DFT results

compound & system & functional & remark & IP_vert [eV] & adiabatic ionization energy (AIE) [eV] \\
\hline
gaseous ZnEt2(NCMe) & name: (acetonitrile)diethylzinc & B2GP-PLYP-D3(BJ)//ωB97X-D3(BJ) & not checked against measurements & 7.77 & 6.96 \\